Simulation summary

HSE06 gives Sr on the Na site in double perovskite NaMgLaWO$_{6}$ (space group C2/m) (site fraction 1/4) (remark: doubtful: it includes the strain energy of another functional's geometry) a substitution energy of -0.88 eV.

r2SCAN+rVV10 predicts that S on the Te site in Hf1 Rb4 Te4 (space group I-42m) (site fraction 1/16) (remark: doubtful: it includes the strain energy of another functional's geometry) has a substitution energy of -0.85 eV.